DFT results

double perovskite CoFeLa2O6 (R-3, no. 148) (uniaxial strain ∥ [0001]: -2.25%) was studied in r2SCAN meta-GGA, where its V/N equals 11 Å^3/atom. monoclinic Mg6Te5Se (C2/m, no. 12) was studied in DFT (PBEsol), where its V/N equals 25 Å^3/atom.